{"formula": "Hf3MnCo8", "sg": "R3m", "case": "neutral Co vacancy, Co-rich", "xc": "r2SCAN", "defect formation energy [eV]": 2.05}
{"formula": "3R-AgScO2", "case": "neutral V(Ag) defect, in the silver-rich limit", "xc": "r2SCAN", "defect formation energy [eV]": 1.77}